First-principles data

Formula  Symmetry  Case  Method  Result  experiment
gallium orthophosphate  I4̄  -  PBEsol  a 4.934 angstrom; unit-cell parameter c 7.428 angstrom; density ρ 3.025 g/cm³; ⟨dNN⟩ 1.589 angstrom; minimum atomic pair distance r_min 1.542 angstrom  GaPO4 (α-quartz homeotype, P3121): density 3.57 g/cm³ (single crystal, 298 K)
wurtzite gallium(III) antimonide  P6₃mc  (101̄0) facet, 3.7-Å-thick slab  PBE+D3(BJ)  ionisation energy 4.79 eV  GaSb (F-43m): ionisation energy 4.71 eV (photothreshold)
CsHClF  Ima2  (010) facet, 6.9-Å-thick slab  LAK  electron affinity 1.41 eV  -
Al₂TaTi  C2/m  Pb_Al (next to 4 Al, 5 Ta and 3 Ti), 1-in-18 replacement  r2SCAN  substitution energy 1.81 eV  -